Simulation summary

[ωB97M-V//r2SCAN+rVV10] otherwise H-covered 4H-SiC(000-1) with bilayer steps, reaction CH3* + H* → CH4(g) (recombinative desorption) at two neighbouring atoms of a step's edge (Si-CH3 and Si-H), 2.62 nm² cell (remark: r2SCAN+rVV10 missed its lab check on barriers; a spin crossing wasn't calculated; a state with two lone dangling bonds may have a lower, spin-polarized form; a structure isn't fully relaxed; its electronic state is in doubt): activation energy of the reverse reaction starting from the adsorbed products = 0.70 eV
[r²SCAN] Ir (Fm3̄m), vacancy-mediated migration of lithium, on Ir's site, paired with a vacancy of Ir: Bader charge on Li in the most stable configuration = 0.85 e, Li magnetic moment in the lowest-energy configuration = 0.0 μ_B, defect-induced volume change upon relaxation, lowest-energy state = -7.8 Å^3, nearest lithium-iridium separation in the lowest-energy state = 2.70 Å
[HSE06] alpha-Al₂O₃ (R3̄c), rhenium replacing aluminum (Re_Al), charge +1, 3 unpaired electrons: Re self-force constant along the softest principal axis = 41.3 eV/Å², intermediate principal value of the onsite force-constant tensor Φ_ii of the rhenium atom = 46.1 eV/Å², on-site spring constant k_max of rhenium in the direction of greatest stiffness = 46.1 eV/Å²
[r²SCAN] a-InGaZnO₄ (low density, 5.53 g/cc), Zn atom (bonded to 4 O; 3.82 Å from the defect) at an O vacancy (charge +2; the missing O was bonded to 2 In and 1 Ga; nearest metals In at 2.2 Å, Ga at 2.3 Å, In at 2.4 Å, In at 3.3 Å and Ga at 3.6 Å) (remark: not checked against measurements; a learned potential made the glass; without the cell's charged background, about 0.2 eV higher per unit of positive charge; with the core hole its sign may differ): initial-state zinc 1s core-electron binding energy minus its mean value in the film without defects = 0.05 eV, initial-state Zn 1s core-level shift (CLS) from the same atom's binding energy in the pristine structure = 0.11 eV
[RPBE] GaAs (F-43m), ordered alloy with Sc on 1 of 8 Ga sites, neutral Ga7ScAs8 cell of symmetry F-43m, in tension along [111], other stresses relaxed: tensile stress (true) at 1% extension = 0.87 GPa, tensile stress (true) at 2.5% extension = 2.14 GPa, tensile stress (true) at 5% extension = 4.12 GPa, tensile stress (true) at 7.5% extension = 5.84 GPa, tensile stress (true) at 10% extension = 7.17 GPa, tensile stress (true) at 12.5% extension = 7.83 GPa
[PBEsol ΔSCF on r2SCAN+rVV10 geometries] H-terminated Si(100)-(2×1) (one H per dimer atom), N atom (in C6H18N3Sn; bonded to 2 C and Sn; one of 3 alike) of reacted Sn(NMe2)4 (split into C6H18N3Sn (on Si) and C2H6N (on Si)), coverage 0.85 per nm² (remark: not checked against measurements; other products may be lower): N 1s core-electron binding energy shift (ΔCEBE) relative to N attached to 2 C and one Sn in gaseous Sn(N(CH3)2)4 = -1.09 eV
[rev-vdW-DF2] Rh(C₂H₄)₂(acac) adsorbed on the Rh(111) surface, acac: acetylacetonate (remark: this method missed its lab check on binding energies): Gibbs adsorption energy within the harmonic approximation at 200 °C and 10 Pa = -0.93 eV, Gibbs adsorption energy within the harmonic approximation at 300 °C and 10 Pa = -0.60 eV, Gibbs adsorption energy within the harmonic approximation at 400 °C and 10 Pa = -0.28 eV
[r2SCAN+rVV10] short-circuited CoAl/KNbO₃/CoAl (001) heterostructure with Co-terminated CoAl and with KNbO₃ in the tetragonal P4mm phase, 17 cation planes thick, ending in KO, CsCl-type CoAl strained to fit the film, abrupt single-domain model, planes counted from the interface that the polarization points away from (remark: not checked against measurements): Fermi-level density of states of cation layer 13 = 2.8e-05 per eV per cation, Fermi-level density of states of cation layer 14 = 0.0036 per eV per cation, Fermi-level density of states of cation layer 15 = 0.00095 per eV per cation, Fermi-level density of states of cation layer 16 = 0.067 per eV per cation, Fermi-level density of states of cation layer 17 = 0.044 per eV per cation
[RPBE + defect scattering theory] platinum silicide (Pnma), off-center Cl on the Pt site (remark: not checked against measurements; the crystal distorts easily, so it may depend on the cell; may depend on the cell's size; another form has nearly the same energy): orientationally averaged specific residual resistivity (dilute limit) = 52.7 μΩ cm per at.%
[ωB97M-V/C-PCM//B3LYP-D4] Si-O acid hydrolysis of Si(OH)₃-OH by H₃O⁺(aq), 3 further explicit waters, etchant at 1 mol/L, associative path (remark: this method missed its lab check; probably too high, as the hydronium must stay beside the bond): largest free energy barrier at 25 °C measured from the reactants or any preceding minimum = 64.9 kJ mol⁻¹, log10 of the Eyring rate constant per bond (s⁻¹) at 25 °C and 1 M etchant = 1.4
[HSE06 on r2SCAN geometries] amorphous In-Ga-Zn-O (In:Ga:Zn = 1:3:6), Zn atom (bonded to 4 O at 1.88 to 2.12 Å), defect-free, quenched sample 2 (remark: such values missed their lab check; a learned potential made the glass; the sign means little, as η is near 1): electric quadrupole interaction constant C_Q(⁶⁷Zn) = -28.5 MHz
[transition-state theory on optB88-vdW//r2SCAN+rVV10 (no better than guessing on published processes)] bare Mo(110) versus α-cristobalite SiO2(101) with 4.9 single silanols per nm², initial uptake of MoOCl4 with no inhibitor, precursor at 10 Pa (remark: r2SCAN+rVV10 missed its lab check on sticking probabilities; first steps on ideal surfaces, not a film's selectivity; the limits are for a further step that takes 1 s or no time; this approach missed its lab check on selectivity; uptake on Mo(110) may be too high; uptake on hydroxylated cristobalite may be too low): lower limit of log10 of the uptake rate on Mo(110) over that on hydroxylated cristobalite (250 °C) = 0.9, lower limit of log10 of the uptake rate on Mo(110) over that on hydroxylated cristobalite (400 °C) = 1.6, upper limit of log10 of the uptake rate on Mo(110) over that on hydroxylated cristobalite (250 °C) = 2.1, upper limit of log10 of the uptake rate on Mo(110) over that on hydroxylated cristobalite (400 °C) = 2.6
[scalar-relativistic r2SCAN] As–Pb pair (neutral atoms, isolated), lowest electronic state found, head-on collision, by centre-of-mass energy (remark: not checked against measurements; lacks spin-orbit coupling, which matters here): minimum approach distance at an energy of 1 eV = 1.928 Å, minimum approach distance at an energy of 3 eV = 1.843 Å, minimum approach distance at an energy of 10 eV = 1.670 Å, minimum approach distance at an energy of 30 eV = 1.450 Å, minimum approach distance at an energy of 100 eV = 1.181 Å
[TASK on r2SCAN geometries] InGaZnO4 (R3m) with Ge on 6.25% of the Zn sites (7.7×10²⁰ cm⁻³), crystal with Ga and Zn in separate layers, periodic array of neutral dopants, at the undoped r2SCAN lattice, no spin-orbit coupling (remark: not checked against measurements): doping-induced valence band edge shift (aligned at the host cores) = -0.069 eV, retained spectral weight at the valence band maximum (VBM) = 83 %, atom-projected weight of Ge at the valence band edge E_V = 0.0 %, doping-induced conduction band edge shift (aligned at the host cores) = -0.156 eV, spectral weight retained by the conduction band edge = 98 %, germanium character of the conduction band edge = 1.5 %
[scalar-relativistic ωB97M-V] an isolated pair of neutral Nb and Tc atoms, lowest electronic state found, head-on collision, by centre-of-mass energy (remark: not checked against measurements): minimum approach distance at an energy of 1000 eV = 0.670 Å, minimum approach distance at an energy of 3000 eV = 0.4754 Å
[ωB97M-V//ωB97X-D3(BJ)] pre-abstraction complex for TaF₅ + SiCl₃ → TaF₄ + SiCl₃F (gas phase), doublet (remark: not checked against measurements; strong spin-orbit coupling is left out): 298 K enthalpy referenced to the isolated reactants = -26.0 kJ mol⁻¹
[r²SCAN] monoclinic HfO2 (P21/c), Sc on Hf's site next to interstitial H, net spin 1 μB at charge -1 and 0 μB at charge -2 (remark: one charge is never the lowest (negative U); the pair isn't bound at some charges; one vibration describes it poorly; the host also self-traps holes; such values missed their lab check): emission FWHM at 0 K for hole capture in charge state -2 = 0.48 eV
[transition-state theory with Eckart tunneling on r2SCAN-D4//ωB97X-D3(BJ)] gas-phase reaction Hf(CH3)2Cp2 + Si(OH)(OSiH3)3 → Hf(CH3)Cp2(OH) + Si(CH3)(OSiH3)3, second reactant: a molecular model of a lone silanol; surface modeled: silica (remark: not checked against measurements): decadic logarithm of the reaction rate constant in cm³ per molecule per second at 100 °C in the high-pressure limit = -28.1, decadic logarithm of the reaction rate constant in cm³ per molecule per second at 200 °C in the high-pressure limit = -26.3, decadic logarithm of the reaction rate constant in cm³ per molecule per second at 300 °C in the high-pressure limit = -25.0, decadic logarithm of the reaction rate constant in cm³ per molecule per second at 400 °C in the high-pressure limit = -24.1
[HSE06] O-site F dopant in amorphous InGaZnO (In/Ga/Zn = 2/2/1), at an O site originally bonded to Zn at 1.91 Å, In at 2.14 Å, In at 2.18 Å, In at 2.25 Å, Fermi level at the conduction band minimum, against ½F2 and ½O2 (remark: a learned potential made the glass; not checked against measurements; one site in one model): energy required to form the defect in charge state +1 = -1.29 eV
[HSE06 (partly with r2SCAN force constants) + T-matrix and Boltzmann transport] aluminum arsenide (AlAs), antimony replacing aluminum (Sb_Al), neutral, 1e20 defects/cm³ (remark: the same calculation in r2SCAN missed its lab check; from a small supercell, whose images affect the defect strongly; the force constants are rough): phonon thermal conductivity k_ph at 300 K for a Casimir length of 20 nm = 6.35 W/m-K, phonon thermal conductivity k_ph at 300 K for a Casimir length of 100 nm = 11.5 W/m-K, phonon thermal conductivity k_ph at 300 K for a Casimir length of 1000 nm = 16.2 W/m-K
[r2SCAN+rVV10] amorphous MoO3 with 4.1 OH per nm² (a model of molybdenum's native oxide), inhibitor layer of pyridine (bound by pyridine → C5H4N* + H*), 1.46 nm² cell, 0.7 molecules per nm² (remark: its electronic state is in doubt; one patch of a glass that a learned potential made; sensitive to the site; some protons have moved; this layer may not form): HOMO level of the slab relative to vacuum = -5.42 eV, lowest unoccupied eigenvalue of the slab, aligned to the vacuum level = -4.85 eV
[RPBE//rev-vdW-DF2] SiHCl₃* on Si-terminated C54-TiSi₂(111) precovered with 8.8 Si*/nm², 1.36 nm² cell (remark: the same calculation in rev-vdW-DF2 missed its lab check on clean surfaces): E_ads (negative if bound) = 0.24 eV
[r2SCAN+rVV10] Cl-covered Al(110) at a coverage of 13.3 Cl atoms/nm², starting from the clean surface, removal of one surface atom as AlCl(g), 0.90 nm² cell (remark: not checked against measurements; a rebuilt layer, which a real surface needn't reach; an upper bound): minimum removal energy over the sites sampled, any ligands coming from the surface = 2.74 eV
[binary-encounter-Bethe (BEB) theory on Hartree-Fock orbitals with an ωB97M-V threshold] gaseous Hmmp, name: 1-methoxy-2-methyl-2-propanol (remark: not checked against measurements): electron energy at the ionization cross section maximum = 84 eV